We ran PBEsol on beta-cristobalite SiO2 [I-42d] (+4.5% shear strain between [100] and [001]) (remark: doubtful: two programs disagree under PBEsol) and found that its hole mass (harmonic mean over directions) is 2.893 m_e.

We ran rev-vdW-DF2 on Sn2SeTe [Pmn2_1, orthorhombic] (+2.4% uniaxial strain along [100]) and found that its hole mass (harmonic mean over directions) is 0.212 m_e, its energy relative to the unstrained cell is 2.063 meV/atom and its uniaxial stress, positive in tension is 0.915 GPa.

We ran r2SCAN+D3(BJ) on C2N2Te2 [P2_12_12_1, orthorhombic] (at 4 GPa) (remark: doubtful: two programs disagree under rev-vdW-DF2) and found that its hole mass (harmonic mean over directions) is 2.156 m_e.

When the sodium copper zirconium oxide NaCuZrO3 [Cmcm, orthorhombic] is calculated with PBEsol, the hole mass (harmonic mean over directions) is 1.894 m_e.

When scheelite-type LuVO4 [I41/a] (-2.4% biaxial strain in the (110) plane) is calculated with r2SCAN (remark: doubtful), the hole mass (harmonic mean over directions) is 1.856 m_e.

We ran r2SCAN+rVV10 on GaAl5SbAs5 [Pmm2, orthorhombic] (remark: doubtful) and found that its hole mass (harmonic mean over directions) is 0.271 m_e.

We ran HSE06 on CsSrCaO6Br [R3, rhombohedral] (on the lattice of CsSrCaO6I) (remark: doubtful) and found that its hole mass (harmonic mean over directions) is 4.851 m_e.

When the rubidium tantalum telluride Rb3TaTe4 [I-43m, cubic] (+2.4% biaxial strain in the (001) plane) is calculated with MS1, the hole mass (harmonic mean over directions) is 0.991 m_e, the energy relative to the unstrained cell is 3.783 meV/atom and the mean in-plane stress, positive in tension is 0.562 GPa.